Simulation summary

compound & symmetry & functional & calculated E$_g$ [eV] \\
\hline
tetragonal LiIn$_3$P$_2$Se$_2$ & P$\bar{4}$m2 & HSE & 1.76 \\
tetragonal LaYCu$_2$ & P4/mmm & optPBE-vdW & 0.00 \\